Computed values

Q: What does DFT-PBEsol give for AlGa3In3As7 [No. 1]?
A: The calculated gap between filled and empty levels is 0.105 eV.

Task: estimate the HSE03 result for an I-for-Se substitution (I_Se) in Mo2S2SeTe [No. 187] (1 in 6).
Answer: calculated gap between filled and empty levels 0.000 eV, net spin moment of the cell 0.999 μB and largest spin moment on one atom 0.257 μB

Q: What does DD-PBE0 give for a Cr-for-Si substitution (Cr_Si) in wurtzite-stannite copper zinc silicon selenide (1 in 4)?
A: The calculated gap between filled and empty levels is 0.625 eV, the net spin moment of the cell is 2 μB and the largest spin moment on one atom is 2.609 μB.

Q: What does DFT (LDA) give for a C-for-O substitution (C_O) in low cristobalite (silica) (12.5% C)?
A: The calculated gap between filled and empty levels is 1.410 eV.

Task: estimate the AM05 result for a neutral Al-on-Sb antisite defect (Al_Sb) (next to 1 Al and 3 Ga) in Al3Ga5As6Sb2 [No. 6] (32-atom cell).
Answer: calculated gap between filled and empty levels 0.000 eV

Task: estimate the r2SCANh result for Cd substituting for Na in Na2Ba2UO2S4 [P-1] (16.7% Cd).
Answer: calculated gap between filled and empty levels 1.073 eV, net spin moment of the cell 1 μB and largest spin moment on one atom 1.082 μB

Task: estimate the DFT-PBEsol result for a Sb-for-P substitution (Sb_P) (site 6 of 6) in In7P6As [No. 8] (16.7% Sb).
Answer: calculated gap between filled and empty levels 0.000 eV

Task: estimate the DFT-HSE06 result for a Mn-for-Si substitution (Mn_Si) (site 2 of 4) in 8H-silicon carbide (12.5% Mn).
Answer: calculated gap between filled and empty levels 0.000 eV, net spin moment of the cell 3 μB and largest spin moment on one atom 3.420 μB

Task: estimate the DFT (LDA) result for Na2CsP [No. 59].
Answer: calculated gap between filled and empty levels 0.194 eV

Q: What does DFT-HSE06 give for an Ag-for-Li substitution (Ag_Li) in FeLa2LiO6 [No. 148] (1 in 4) (remark: not the ground state)?
A: The calculated gap between filled and empty levels is 0.568 eV, the net spin moment of the cell is 12 μB and the largest spin moment on one atom is 2.797 μB.

Q: What does r2SCAN+rVV10 give for a Ni-for-Al substitution (Ni_Al) in AlN (aluminum nitride) (1 in 36)?
A: The calculated gap between filled and empty levels is 1.552 eV.

Task: estimate the DFT-PBEsol result for NiSnO3 (nickel stannate) [No. 161].
Answer: calculated gap between filled and empty levels 0.046 eV